With DFT (r2SCAN), we obtain for Mn3Co4Ge (space group I4/mmm) (+1.6% biaxial strain in the (100) plane) a density of states within about 0.2 eV of the Fermi level of 0.633 states/eV per atom, a spin polarisation near the Fermi level of 72.48 %, a largest spin moment on one atom of 3.185 μB, an energy relative to the unstrained cell of 7.272 meV/atom and a mean in-plane stress, positive in tension of 5.999 GPa.
With hybrid DFT (HSE06), we obtain for fergusonite lutetium tantalate (space group C2/c) a calculated band gap of 5.74 eV.